Calculated properties

Calculations on LiVMoO6 (lithium vanadium molybdenum oxide) (space group P2/m) with r²SCAN yield a theoretical E_gap of 2.59 eV.
With r²SCAN, we obtain for Ta7Nb12N20 (tantalum niobium nitride) (space group P-6m2) a theoretical E_gap of 0.00 eV.
Calculations on hexagonal strontium nickelate with HSE yield a theoretical E_gap of 3.04 eV.
As measured, Hf0.5Ti0.5O2 (orthorhombic, Pbcn) has an optical gap of 3.42 eV (film, annealed, indirect allowed transition, XPS Hf:Ti 0.38:0.62, optical absorption). Calculations on ordered Hf0.5Ti0.5O2 (space group P2/c) with HSE yield a theoretical E_gap of 4.94 eV.